r²SCAN-D4//PBE0-D3(BJ) run on gas-phase reaction B(NMe2)(OH)2 → B(OH)2 + NMe2 (remark: not checked against measurements) finished: bond dissociation energy at 298 K (as an enthalpy) = 449.8 kJ/mol
rev-vdW-DF2 run on surface decomposition of C2H5* to C2H4* + H* on the Si termination of tetragonal-phase WSi2(112) (remark: not checked against measurements) finished: ΔE_rxn (species adsorbed separately) = 0.23 eV
scalar-relativistic MP2 run on pair of neutral Co and Pd atoms in vacuum, pair energy minus the sum of the isolated-atom energies, lowest state found (remark: not checked against measurements) finished: interatomic potential at 0.3 Å = 7946.2 eV, interatomic potential at 0.35 Å = 5338.6 eV, interatomic potential at 0.4 Å = 3705.3 eV, interatomic potential at 0.45 Å = 2654.7 eV, interatomic potential at 0.5 Å = 1952.1 eV, interatomic potential at 0.6 Å = 1029.6 eV
r²SCAN + a wind-force scattering model run on Rh in Fm-3m, No. 225, jump of one solute Cu atom into a neighboring Rh vacancy, hop length 2.69 Å, hop vector (0, 0.5, 0.5) in units of the lattice vectors a, b, c (remark: this method missed its lab check; the calculated sign isn't robust; its sign is often wrong in transition metals) finished: K (= Z*w·ρ, j ∥ jump direction, negative along the electron flow) = 4 μΩ·cm
r2SCAN run on monoclinic HfO2 in P21/c, Mg on Hf's site next to N on O's site, in its lowest form at each charge (remark: not checked against measurements) finished: V_rel (q = +2, EF = VBM) = 4.3 Å^3, V_rel (q = +2, EF = CBM) = 6.0 Å^3
HSE06 ΔSCF on r²SCAN+rVV10 geometries run on α-quartz SiO2(0001) with a geminal silanol density of 9.7 nm⁻², N atom (in C8H25N4Zr; bonded to 2 C and Zr; one of 3 alike) of reacted Zr(NMe2)4 (turned into C8H25N4Zr (with H from the slab, on O)), at a coverage of 0.70/nm² (remark: its lab check passed, but had no case like this; other products may be lower) finished: N 1s core ionization energy (relative to the vacuum level of the surface with no adsorbate, calibrated using one experimental peak) = 402.63 eV
r²SCAN+rVV10 run on hydrogenated amorphous silicon carbonitride (SiCN:H) with 39% H (modelled as Si36N22C28H54), reaction Si-CH3 + CH3OH → Si-OCH3 + CH4 of one molecule with one Si-CH3 bond, at one 1.87 Å bond picked as typical, with the attacked Si bonded to 1 N and 3 C, and the leaving C to 3 H and 1 Si at angles of 111°, 111° and 112° to the bond (remark: this method missed its lab check on reaction energies; the glass is a bond-switching model) finished: G(products) − G(reactants) at 25 °C with the by-product in the gas phase and each gas at 1 bar = -1.28 eV, G(products) − G(reactants) at 400 °C with the by-product in the gas phase and each gas at 1 bar = -1.18 eV, G(products) − G(reactants) at 900 °C with the by-product in the gas phase and each gas at 1 bar = -1.04 eV
r²SCAN+rVV10 run on OH-terminated α-Al2O3(0001) with 15.3 bridging OH nm⁻², band of the O-H stretch of hydrogen-bonded OH bonded to two Al and Mo (the lower in wavenumber of 2 such; one mode per cell) at the reacting site after the step O-H* + MoOCl4 → O-MoOCl3* + HCl, supercell cross-section 1.4 nm² (remark: such values missed their lab check in r2SCAN+rVV10; the product may have lower forms; rough for a hydrogen-bonded group) finished: anharmonic wavenumber ν̃_anh (Morse approximation) = 3218 1/cm
r²SCAN+rVV10 run on clean W(110) surface, reaction Hf(MeCp)2Me(OMe) → Hf(MeCp)2(OMe)* + Me* (Hf(MeCp)2Me(OMe) = methoxo(methyl)bis(methylcyclopentadienyl)hafnium), simulation cell cross-section 1.13 nm² (remark: this method missed its lab check on barriers; a lower path may exist; crowded by its periodic images; the adsorbed molecule has a nearly broken bond; the saddle may be that of another motion) finished: barrier height measured from the adsorbed state = 0.03 eV
LDA on r²SCAN+rVV10 geometries run on a free-standing (001) film of 6 cation layers cut from tetragonal (P42/nmc) ZrO2, indexed on a 3.6 × 3.6 × 5.2 Å cell, with 1 H2O taken up on each face per 26 Å² cell (remark: not checked against measurements; the film left that phase as it relaxed, and what it became depends on the search) finished: slab energy in excess of the bulk crystal and free H2O at 0 K, divided by the total area of both surfaces = 0.229 J m-2, E_rel w.r.t. monoclinic P21/c bulk and H2O(g) at 0 K = 116.2 meV per cation
HSE06 run on interstitial Pt inside the layer in free-standing monolayer 2H-WSe2 finished: q at EF = E_VBM + Eg/2 = 0.00 e, maximum stable defect charge q_max = 1 e, lowest stable charge state = -1 e
HSE06 on r²SCAN+rVV10 geometries run on Zn+Ti co-substituted rocksalt GaN (cation-site fractions: 4.17% Zn, 4.17% Ti), zero pressure, one Ga44Zn2Ti2N48 SQS (remark: not checked against measurements) finished: ΔEv relative to wurtzite (anion alignment) = 0.18 eV, conduction band minimum relative to that of the wurtzite phase, anion-aligned = -1.07 eV
binary-encounter-Bethe (BEB) theory on Hartree-Fock orbitals with an ωB97M-V threshold run on gaseous CHF2I, name: difluoroiodomethane (remark: not checked against measurements) finished: ionization rate constant Kiz for Maxwellian electrons at Te = 2 eV = 3.3e-16 m³/s, ionization rate constant Kiz for Maxwellian electrons at Te = 3 eV = 2.4e-15 m³/s, ionization rate constant Kiz for Maxwellian electrons at Te = 5 eV = 1.4e-14 m³/s, ionization rate constant Kiz for Maxwellian electrons at Te = 10 eV = 6.3e-14 m³/s
LAK on r²SCAN geometries run on amorphous ternary oxide containing gallium and zinc in a mole ratio of 2 to 1, Ga atom (neighbours O at 1.85, 1.89, 1.92 and 2.24 Å; H at 1.65 Å; nearest metal Ga at 2.88 Å; 1.65 Å from the defect) at an O vacancy holding one H (charge 0; as H on metal; the missing O was bonded to 3 Ga; nearest metals Ga at 1.7 Å, Ga at 1.7 Å, Ga at 2.0 Å, Ga at 3.3 Å and Zn at 3.4 Å) (remark: not checked against measurements; a learned potential made the glass; the isotropic part lacks core polarization; this form is never the stable one in HSE06) finished: isotropic hyperfine parameter for ⁶⁹Ga = 421 MHz, smallest-magnitude principal value of the ⁶⁹Ga hyperfine tensor = 401 MHz, intermediate-magnitude principal component of the gallium-69 hyperfine interaction = 404 MHz, principal value of A(⁶⁹Ga) with the largest magnitude = 458 MHz
RPBE run on aluminum segregated at the Mo(110)∥TiN(001) coincidence interface, 0.84 nm² of interface per solute atom, surface cell ratio 12:10, relative rotation 26.2°, residual TiN strain -1.9% / -4.1% (remark: the same calculation in r2SCAN missed its lab check; an idealized interface, with no sites tried inside the TiN; the fracture surfaces are metastable) finished: Rice-Wang change in work of separation per solute atom, solute on the TiN fracture surface (negative if embrittling) = 1.88 eV
B2GP-PLYP-D3(BJ)//ωB97X-D3(BJ) run on gas-phase electron-impact dissociative ionization SnFBr3 + e⁻ → F⁺ + SnBr3 + 2e⁻ (remark: not checked against measurements) finished: 0 K thermochemical limit for the reaction = 21.83 eV
PBEsol run on Al in Fm-3m, No. 225, randomly placed P atoms on Al sites, defect-to-lattice-site ratio 12.0:100 finished: minimum interatomic distance r_min for P-P pairs = 3.09 angstrom, smallest separation between any phosphorus atom and its nearest aluminum neighbour = 2.42 angstrom, minimum interatomic distance r_min for Al-Al pairs = 2.69 angstrom
HSE06 on r²SCAN geometries run on amorphous InGaZnO_x (In/Ga/Zn molar ratio 1/2/1), Zn atom (neighbours O at 1.93, 1.97, 2.06 and 2.19 Å; H at 1.72 Å; nearest metal Ga at 2.93 Å; 1.72 Å from the defect) at interstitial H (charge 0; as H on metal; nearest metals Zn at 1.7 Å, Ga at 2.3 Å, Ga at 2.6 Å, Ga at 2.9 Å and Ga at 3.0 Å) (remark: a learned potential made the glass; the isotropic part lacks core polarization; this form is never the stable one in HSE06) finished: isotropic value of the ⁶⁷Zn hyperfine A tensor = -35.5 MHz, principal ⁶⁷Zn hyperfine coupling constant of smallest magnitude = -15.2 MHz, ⁶⁷Zn hyperfine principal value (intermediate in magnitude) = -40.5 MHz, principal ⁶⁷Zn hyperfine coupling constant of largest magnitude = -50.7 MHz
HSE06 on r²SCAN geometries run on a-InGaZnO4 (cooling rate 3 K/ps), Ga atom (bonded to 4 O at 1.83 to 1.86 Å) (the lower in coupling of 2 such), quenched structure 7, no defects (remark: such values missed their lab check; a learned potential made the glass) finished: ⁷¹Ga quadrupolar coupling constant C_Q = -15.5 MHz
r²SCAN-D4//ωB97X-D3(BJ) run on gas-phase dissociative ionization e⁻ + c-C4H6F2 → C4H6F⁺ (SMILES F[C]1CCC1) + F + 2 e⁻, parent molecule: 1,1-difluorocyclobutane finished: 0 K thermochemical limit for the reaction = 12.17 eV
HISS + transition-state theory with a kT/h prefactor run on Si4O5N2 on Si(001), Si dangling bond (backed by three Si, a model of the Pb1 centre) near the interface, 1.0 Å into the Si from interface 2, total charge -1, reaction: Si-H → bare Si + H in a nearby bond (remark: one path at one site in one model; a carrier stays in the bands, so the reacting atoms have another charge; the same calculation in HSE06 missed its lab check) finished: base-10 logarithm of the zero-point-corrected forward rate in s⁻¹ at 125 °C = -21.1, base-10 logarithm of the zero-point-corrected forward rate in s⁻¹ at 400 °C = -7.0
ωB97X-D3(BJ) run on gas-phase ligand exchange Al(CH3)2Cl + AlCl3 → Al(CH3)Cl2 + Al(CH3)Cl2 finished: length of the newly formed Al–Cl bond in the product = 2.09 angstrom, Al-Cl Mayer BO (bond formed, product) = 1.21, length of the newly formed Al–C bond in the product = 1.93 angstrom, Al-C Mayer BO (bond formed, product) = 1.13, Hirshfeld charge on Al in the product = 0.56 e
ωB97M-V/SMD//B3LYP-D4 run on the second transition state in the aqueous cleavage of the Si-N bond of Si(NH2)3-N(SiH3)2 (a cluster model of silicon nitride) by F⁻, 3 further explicit waters, etchant at 1 mol/L, associative path; at this point: Si-N breaks finished: Wiberg index of the scissile Si–N bond to the leaving group = 0.11, IAO partial charge of the central Si = 1.82 e, leaving N atom charge (IAO) = -1.38 e
r2SCAN run on amorphous ternary oxide containing indium and gallium in a mole ratio of 3 to 1, In atom (bonded to 5 O; to 6 O without the defect; 2.97 Å from the defect) at an O vacancy holding one H (charge +1; as H on metal; the missing O was bonded to 4 In; nearest metals In at 2.1 Å, In at 2.2 Å, In at 2.3 Å, In at 3.0 Å and Ga at 3.3 Å) (remark: such values missed their lab check, which had only other elements; a learned potential made the glass; the sign means little, as η is near 1) finished: ¹¹⁵In nuclear quadrupole coupling constant (C_Q) = 278 MHz, EFG asymmetry parameter η = 0.98
LC-ωPBE-D3(BJ)/SMD//B3LYP-D4 run on the aqueous cleavage of the Si-O bond of Si(OH)3-OTi(OH)3 (a cluster model of a silicate of Ti) by HF2⁻, 3 further explicit waters, etchant at 1 mol/L, associative path (remark: this method missed its lab check; includes the metal's uptake of water; the metal may hold too few waters; forms with a further bridge, which can be much lower, were left out) finished: free energy of the pre-reaction complex with respect to the isolated reactants at 25 °C = -0.8 kJ/mol, G(TS1) − G(separated reactants) for Si–F bond formation with H transfer at 25 °C = 51.1 kJ/mol, ΔG(INT) vs. separated reactants (adduct, 25 °C) = 23.9 kJ/mol, relative free energy of TS2 at 25 °C (Si-O cleavage, separated reactants taken as zero) = 39.9 kJ/mol, G(product complex) − G(separated reactants) at 25 °C = 11.6 kJ/mol
PBEsol run on perovskite SrTiO3, (110) film clamped to the lattice of SrMoO3, space group P1, pseudocubic axes a ≤ b (remark: not checked against measurements) finished: unit-cell dimension a = 3.903 angstrom, lattice constant b = 3.905 angstrom, unit-cell edge length c = 3.951 angstrom, formula-unit volume = 60.21 Å^3, average M–X–M angle between connected octahedra = 169.8 deg, max(abs(α − 90°), abs(β − 90°), abs(γ − 90°)) = 1.4 deg
ωB97M-V//r²SCAN+rVV10 run on 2×1-reconstructed Si(100) with both atoms of each dimer terminated by one H apiece, reaction Si-H* + B2H6 → Si-B2H5* + H2, simulation cell cross-section 1.18 nm² (remark: not checked against measurements; other bonds change too) finished: reaction energy including product desorption, relative to the separated reactants = 0.02 eV
LAK on r²SCAN geometries run on amorphous InGaZnO_x (In/Ga/Zn molar ratio 10/1/1), In atom (bonded to 6 O at 2.04 to 2.40 Å), quenched structure 4, no defects (remark: such values missed their lab check, which had only other elements; a learned potential made the glass; the sign means little, as η is near 1) finished: ¹¹⁵In nuclear quadrupole coupling constant (C_Q) = -168 MHz
B3LYP-D4/C-PCM run on second intermediate in the aqueous cleavage of the Si-N bond of Si(OH)3-N(SiH3)2 (a cluster model of silicon nitride) by NH2OH (by its O), 3 further explicit waters, etchant at 1 mol/L, associative path; at this point: adduct finished: Si-N bond distance (bond to the leaving group) = 2.104 angstrom
r2SCAN run on Pca2₁ HfO2 with Lu on 12.5% and Nb on 12.5% of the cation sites, stress-free, one Hf24Lu4Nb4O64 SQS, monodomain, 1 = long axis, 3 = polarization direction with fluorite as the nonpolar reference (remark: not checked against measurements) finished: piezoelectric modulus d33 = -1.6 pm/V, piezoelectric modulus d31 = -5.8 pm/V, piezoelectric modulus d32 = -2.0 pm/V, piezoelectric modulus d15 = -4.4 pm/V, piezoelectric modulus d24 = 8.2 pm/V, d33,f with in-plane substrate clamping, along c = -3.65 pm/V
r²SCAN+rVV10 run on tetragonal (P42/nmc) Hf0.5Zr0.5O2 with Dy on 6.25% of the cation sites and compensating vacancies on 1.56% of the O sites, stress-free, one quasi-random Hf15Zr15Dy2O63 cell finished: mean Born dynamical charge of Dy = 4.01 e, mean Born dynamical charge of Hf = 5.28 e, mean Born dynamical charge of Zr = 5.40 e, mean Born dynamical charge of O = -2.67 e
vdW-DF2 run on hydrogen atom bound to the bare gold(111) surface, surface coverage 0.86 /nm² (remark: the same calculation in r2SCAN+rVV10 missed its lab check; the real surface's reconstruction is left out) finished: adsorption energy, defined as E(adsorbate/surface) − E(surface) − E(free adsorbate) = -2.04 eV, E_ads (vs. ½ H2) = 0.40 eV